When Bi on Sn's site in rutile SnO2 in P42/mnm (in its lowest form at each charge) is calculated with HSE06 (remark: not checked against measurements), the transition level ε(0/-) measured from the VBM is 2.55 eV, the ∂(ε(0/-1) − E_VBM)/∂P is 40 meV/GPa and the ∂(E_CBM − ε(0/-1))/∂P is 15 meV/GPa. We ran DD-PBE0 on HSE06 geometries on a complex of a Li dopant on a Ga site and a Ti dopant on a Ga site in β-Ga2O3 (charge +1, spin 1, on the Ga site with 4 O at a mean 1.84 Å and the Ga site with 6 O at a mean 2.00 Å, about C1 symmetry) and found that its total gallium spin population is -0.04 electrons, its total lithium spin population is -0.01 electrons, its total oxygen spin population is 2.05 electrons and its total titanium spin population is 0.00 electrons. We ran optB86b-vdW on r²SCAN geometries on vacancy-assisted Hf migration in Al3Nb in I4/mmm (substituting for Al, as a complex with a vacant Al site) (remark: the same calculation in r2SCAN missed its lab check; an upper bound) and found that its activation energy for diffusion with a frozen-in vacancy concentration is 1.01 eV. We ran r²SCAN+rVV10 on initially bare Nb(110), after adsorbing 3.3 F per nm² (0.92 nm² cell) and found that its number of back bonds broken in the simulation cell is 0. When the dissociation of adsorbed WOF4 into adsorbed WOF3 and F on I-covered, Si-terminated tetragonal WSi2(112) (5.6 I nm⁻²) (simulation cell of 1.24 nm² in the surface plane) is calculated with r²SCAN+rVV10//rev-vdW-DF2 (remark: the same calculation in rev-vdW-DF2 missed its lab check on clean surfaces' barriers; the surface itself rearranges; the layer has a lower arrangement that the search missed; the layer rearranges into a higher form than its reference, and a lower one may exist; may include a further rebuilding of the surface), the Ea from the adsorbed reactant is 1.06 eV. We ran r²SCAN on r²SCAN+rVV10 geometries on the reaction Si-O + HCl → Si-Cl + H-O of one molecule with one Si-O bond in amorphous SiO2 (low density) (breaking one 1.62 Å bond, chosen for its low saddle-point energy, between an attacked Si with 4 O ligands and a leaving O linking 2 Si at an angle of 123°) (remark: not checked against measurements; the glass is a bond-switching model) and found that its energy of the unreacted molecule adjacent to the bond vs. the isolated molecule and guest-free glass is -0.17 eV. When a complex of a Ge dopant on a Zr site and a Nb dopant on a Zr site in baddeleyite (ZrO2) (charge 0, spin 1/2, about C1 symmetry, nucleus: O with 3 Zr at 2.09 to 2.17 Å, 2.54 Å from the atom with the most spin) is calculated with r²SCAN on HSE06 geometries (remark: this charge is never the stable one), the CQ(¹⁷O) is -1.30 MHz and the net unpaired spin inside the atomic Voronoi polyhedron is 0.045 electrons. We ran HSE06-D3(BJ)//r²SCAN+rVV10 with a CCSD(T) cluster correction on the etch step (*Si)3SiI + I(g) → (*Si)2SiI2 + *Si• (I• breaking the Si-Si back bond) on Si(111), with one H on each top Si atom (1.15 nm² cell) (remark: not checked against measurements; without the halogen atom's spin-orbit coupling) and found that its adsorption energy before reaction (negative if bound) is -0.32 eV.